Simulation summary

compound	case	theory	remark	E(+6/+5) − EV, with EV of amorphous InGaZnO4 [eV]
missing O atom with S added, near the boundary of amorphous SiO2 on amorphous InGaZnO4	6.4 Å from interface 1 on the amorphous InGaZnO4 side	TASK	one site in one model; a metastable level in HSE06; the glass itself may hold the carrier; the passivant doesn't stay bonded at the defect; includes a wider rearrangement of the stack; an unsure charge correction; the same calculation in HSE06 missed its lab check	1.96